the second intermediate in the aqueous cleavage of the Sn-O bond of Sn(OH)3-OSn(OH)3 (a cluster model of SnO2) by F⁻ (4 further explicit waters, etchant at 1 mol/L, a path on which the metal first binds the new group; at this point: with the bond whole and a new group other than water on the metal) was studied in B3LYP-D4/C-PCM, where its tin–oxygen separation along the bond to the leaving group equals 2.127 Å, its Sn–F bond distance (new bond) equals 2.028 Å and its ∠(new ligand–central atom–leaving group) equals 169 °.
Within transition-state theory on rev-vdW-DF2//r²SCAN+rVV10, HfI4 adsorbed on a full inhibitor layer of 3-hexyne (bound by hexyne → C6H9* + ½ H2; 3.2 per nm²), less one molecule per cell, on bare Ru(0001) slab (lateral cell area 1.57 nm², under 10 Pa of gas) (remark: not checked against measurements; it binds more strongly between the inhibitors; with estimated vibrations) is found to have a log10 of the equilibrium fractional coverage by the intact molecule at 250 °C, ignoring reactions of -10.4.
An O atom (neighbours Zn at 2.00 Å (which has 4 O), Zn at 2.02 Å (4 O), Zn at 2.09 Å (4 O), In at 2.20 Å (6 O); 3.44 Å from the defect) at an O vacancy (charge 0; the missing O was bonded to 1 In and 3 Zn; nearest metals In at 1.7 Å, Zn at 1.7 Å, Zn at 1.7 Å, Zn at 2.6 Å and Zn at 3.3 Å) in amorphous In-Zn oxide (In:Zn = 1:1) was studied in r²SCAN with a full core hole (remark: such values missed their lab check; a learned potential made the glass), where its O K-edge absorption onset shift relative to the same atom without the defect equals 0.33 eV and its O K-edge absorption centroid shift relative to the same atom without the defect equals -0.21 eV.
Within r²SCAN, 1/2[1$\bar{1}$0](111) slip in Ge (germanium) (space group #227) (shuffle set, 2% biaxial compressive strain in the slip plane) (remark: not checked against measurements) is found to have a γ$_{us}$ (normal and lateral relaxation) of 1354 mJ/m² and a position of the unstable stacking fault as a fraction of the slip vector (normal and lateral relaxation) of 0.5.
Within harmonic transition-state theory on optB88-vdW//rev-vdW-DF2, the elementary step Al(CH$_3$)$_2$Cl* + CoCl$_2$* → Al(CH$_3$)$_2$Cl$_2$* + CoCl* on Al/Co-terminated CoAl(110) (remark: the same calculation in rev-vdW-DF2 missed its lab check on barriers; a bond is so stretched that an adsorbate may be little more than its pieces; a pose with a barely broken bond is lower; the program warned about an electronic state; close to its periodic image, so may depend on the cell's size; only an estimate, as no saddle converged) is found to have a 300 °C reverse rate constant per site at unit coverages, log10(k/s⁻¹) of 4.8.
Within PBEsol (partly with r²SCAN force constants) + T-matrix and Boltzmann transport, Ru on Ga's site in wurtzite GaN (space group P63mc) (charge +1, no free-carrier scattering, 1e20 defects/cm³, averaged over directions) (remark: the same calculation in r2SCAN missed its lab check on dopants that give free carriers; the defect's scattering is probably a little low; from a small supercell, whose images affect the defect strongly) is found to have a suppression of the phonon thermal conductivity at 300 K of 41 % and an additional thermal resistivity at 300 K of 3.1 m K/kW.
The reaction MoCl5 → MoCl4* + Cl* at a full inhibitor layer of 1,2,4-triazole (bound by triazole → C2H3N3*; 2.7 per nm²), less one molecule per cell, on bare W(110) slab (1.48 nm² supercell) was studied in r²SCAN+rVV10, where its Bader net atomic charge of the reacting W at the saddle point equals 0.14 e, its Bader net atomic charge of the reacting Mo at the saddle point equals 1.14 e and its Bader net atomic charge of the reacting Cl at the saddle point equals -0.60 e.
The etch step HCl(g) → Cl (held as an anion, near the surface but with no covalent bond to it) + H (on 1 O) (HCl splitting its H-Cl bond, starting over Ga and O) on a-InGaZnO$_4$ with 6.9 OH/nm² (1.16 nm² surface cell) was studied in ωB97M-V//r²SCAN+rVV10 (remark: not checked against measurements; one patch of a glass that a learned potential made; the surface is metastable, as it has a lower form), where its reaction energy relative to the separated reactants equals -1.09 eV.